Simulation summary

Crystal & Space group & System & Method & Mean nearest-neighbour (NN) spacing [Å] & Shortest B–X distance (X in the first shell) [Å] & First-shell B bond distance (max.) [Å] \\
\hline
Hf3Al2B4 & R32 & +1.6% uniaxial strain along [1-100], other dimensions held & r2SCAN meta-GGA & 2.111 & 1.789 & 1.799 \\